First-principles data

1. cubic Al₃Sc (scandium trialuminide) (Pm-3m, cubic), Cl at an interstitial site, lowest-energy site, Cl coordinated by 4 Al and 2 Sc, host Al pushed off lattice sites: DFT (r2SCAN) (remark: rough, from a coarse k-mesh) defect relaxation volume 30.2 Å³
2. a-In-Ga-O (cation ratio In:Ga = 1:2), O atom (bonded to 2 In and 2 Ga; 3.38 Å from the defect) at an O vacancy (charge 0; the missing O was bonded to 1 In and 3 Ga; nearest metals In at 1.8 Å, Ga at 1.9 Å, Ga at 2.3 Å, Ga at 2.3 Å and Ga at 3.2 Å): HSE06 on r2SCAN geometries (remark: such values missed their lab check; a learned potential made the glass) ¹⁷O NMR quadrupolar coupling parameter C_Q 3.85 MHz
3. initially unpassivated molybdenum (110) surface with fluorine adsorbed to an areal density of 28.6 atoms/nm², lateral cell area of 0.84 nm²: RPBE//r2SCAN+rVV10 (remark: a rebuilt layer, which a real surface needn't reach; r2SCAN+rVV10 missed its lab check on level shifts) work function 6.47 eV, work function change relative to the unmodified surface 2.09 eV
4. monoclinic HfZrO₄ (HZO) (Pc, monoclinic), interstitial In (Inᵢ) diffusion, an ordered alloy, path: the lowest for long-range travel along one line, charge +3: DFT-PBEsol (remark: depends on the cell's size; a rival form or path lies close; not checked against measurements) migration volume (positive if pressure raises the barrier) 0.9 Å³, slope of migration energy vs. tensile biaxial strain in the (001) plane -27 meV/%, strain derivative of the migration barrier for uniaxial stress along [100] (tensile strain positive) -32 meV/%
5. quartz (silica) (P3₂21, trigonal), B dopant on a Si site, charge +1, spin 1, about C2 symmetry, nucleus: B with 4 O at 1.41 to 1.47 Å, part of the defect, 1.47 Å from the atom with the most spin: r2SCAN on HSE06 geometries (remark: a lower, rearranged state exists; HSE06, which gave the structure, may spread the hole too far) e²qQ/h for ¹¹B -0.71 MHz, net unpaired spin inside the atomic Voronoi polyhedron -0.032 electrons
6. S substituting for Si at the coincidence interface of Pnma NiSi(010) with Ta-terminated WC-type TaN(0001), A = 1.42 nm² per solute, coincidence lattice of 5:19 surface meshes, azimuthal rotation 7.4°, TaN strained by 3.5% and -3%: RPBE (remark: not checked against measurements; an idealized interface, with no sites tried inside the TaN) impurity segregation energy at the most favourable site with respect to a substitutional lattice site in bulk NiSi (negative = exothermic) -0.74 eV
7. CHCHCHC(C)CH adsorbed on Ni-terminated δ-Ni2Si(100) (axes b < a < c): RPBE//rev-vdW-DF2 (remark: the same calculation in rev-vdW-DF2 missed its lab check) formation energy relative to CH₄(g) and H₂(g) 9.72 eV
8. Ga on Hf's site near the interface of amorphous HfO2 on amorphous InGaZn4O7, 6.1 Å into the amorphous HfO2 from interface 1, at a site bonded to 7 O: HISS (remark: one site in one model; shallow levels aren't counted; includes a wider rearrangement of the stack) stable charge state at the a-InGaZn₄O₇ VBM 1 e, stable charge state at the CBM of amorphous InGaZn₄O₇ -1 e
9. clean (0001) surface of ruthenium, reaction Ru(dmpd)2 → C14H21Ru* + H* (by C-H scission; Ru(dmpd)2 = bis(2,4-dimethylpentadienyl)ruthenium) at a full inhibitor layer of bis(dimethylamino)dimethylsilane (bound by SiMe2(NMe2)2 → SiC6H17N2* + ½ H2; 1.9 per nm²), lateral cell area: 1.57 nm²: rev-vdW-DF2//r2SCAN+rVV10 (remark: not checked against measurements; the inhibitors move aside, over an unknown barrier) apparent barrier (transition state vs. separated reactants) 1.61 eV, ETS − EIS, with the adsorbed state as initial state (IS) 2.26 eV, ΔE‡ shift of the TS level by the inhibitor (inhibited − uninhibited, best site on each) 4.56 eV
10. isolated neutral Ag–W atom pair, unrestricted formalism, lowest electronic state obtained: scalar-relativistic Hartree-Fock (remark: unlike r2SCAN's) number of spin-up minus spin-down electrons with the atoms 1.2 Å apart 5, number of spin-up minus spin-down electrons with the atoms 1.3 Å apart 5
11. Al(NMe2)3 adsorbed on bare Ir(111), coverage 0.98 per nm², intact: vdW-DF2 (remark: the same calculation in r2SCAN+rVV10 missed its lab check; counts from the monomer, though the vapour can be largely dimers) binding energy to the surface (negative if bound) -2.16 eV
12. bond scission in adsorbed SiClF₂ yielding SiF₂* + Cl* on the Si/Ti-terminated (131) plane of the C54 polymorph of TiSi₂ (Miller indices for a < b < c): RPBE//rev-vdW-DF2 (remark: not checked against measurements) energy of reaction with all species adsorbed separately -0.60 eV
13. Au3 cluster on H-terminated Si(111) (one H per top Si atom), lowest-energy structure found, surface reactions included: DFT-PBEsol (remark: the same calculation in r2SCAN+rVV10 missed its lab check; it reacts with the surface, and a lower structure may well be missing) average adatom–adatom binding energy per atom of the cluster, isolated-adatom reference (positive = attractive) 1.27 eV, per-atom energy with the bulk metal as zero 0.96 eV, mean adsorption energy per atom relative to free atoms (positive = exothermic) 2.77 eV
14. AlN (aluminum nitride), P dopant on an Al site, Q = +1, S = 1/2, point group ~Cs: hybrid DFT (HSE06) (remark: this charge is never the stable one) net unpaired spin on all aluminum atoms combined 0.22 electrons, net unpaired spin on all nitrogen atoms combined 0.41 electrons, net unpaired spin on all phosphorus atoms combined 0.37 electrons
15. amorphous InGaZnO4 with 6.9 OH per nm², reaction O-H* + O-Mg(C5H5)* → (O)2Mg* + CpH (later ligand exchange; following O-H* + MgCp2 → O-Mg(C5H5)* + CpH; the grafted Mg is bonded to one O and one OH of the surface), 1.16 nm² cell: rev-vdW-DF2//r2SCAN+rVV10 (remark: not checked against measurements; one patch of a glass that a learned potential made) ΔE_rxn (separated products, best site found) 0.25 eV
16. a-In-Zn-O (cation ratio In:Zn = 1:2), Zn atom (bonded to 4 O at 1.95 to 2.26 Å), non-defective cell, melt-quench realization 2: r2SCAN with semicore states (remark: such values missed their lab check; a learned potential made the glass) ⁶⁷Zn NMR quadrupolar coupling parameter C_Q 31.7 MHz